DFT results

formula; space group; functional; remark; E_form [eV per atom]
NbRh4Ti3; Pmma; r2SCAN; -; -0.68
AuCaSbSr; F-43m; r2SCAN+rVV10; -; -1.02
Ba4CaCu2O6(CO3); Amm2; r2SCAN+U; Its Cu is formally divalent, but has no moment here. Opposed spins weren't tried, and may lie lower and have a far wider gap, so this state and its values may be false; -2.37
Al8GaZn2; C2/m; r2SCAN; -; 0.04
MgP2Rh5Sc; P4/mmm; r2SCAN; -; -0.83
Cs2SSe4; P-1; r2SCAN+rVV10; -; -0.73
Cr3InMn2Se8; R-3m; r2SCAN; -; -0.85
Be17Nb2; R-3m; r2SCAN; -; -0.21
LiRu2O4; Pnma; r2SCAN; -; -1.30
La2O6PdZn; P21/c; r2SCAN; -; -2.42
C5H5NICl; P-1; r2SCAN+rVV10; -; -0.11
NiAu3Bi8; R-3; r2SCAN+rVV10; -; 0.01